DFT results

PBEsol on HSE06 geometries predicts that Be at the Ga position in wurtzite GaN (charge 0, spin 1/2, about C3v symmetry, nucleus: Ga with 4 N at 1.95 to 1.97 Å, 5.13 Å from the atom with the most spin, mean of 3 alike) (remark: the isotropic part lacks core polarization) has an A_iso(⁶⁹Ga) of -6.73 MHz and a dipolar hyperfine coupling T(⁶⁹Ga) (A∥ = A_iso + 2T) of 2.02 MHz.
HSE predicts that Te at the O position in beta-Ga₂O₃ (charge +1, spin 1/2, on the O site with 3 Ga at a mean 1.91 Å, about Cs symmetry, nucleus: Ga with 6 O at 1.94 to 2.10 Å, 4.37 Å from the atom with the most spin, mean of 2 alike) (remark: this charge is never the stable one; the isotropic part lacks core polarization) has an A_iso(⁶⁹Ga) of 17.9 MHz and a dipolar hyperfine coupling T(⁶⁹Ga) (A∥ = A_iso + 2T) of 2.48 MHz.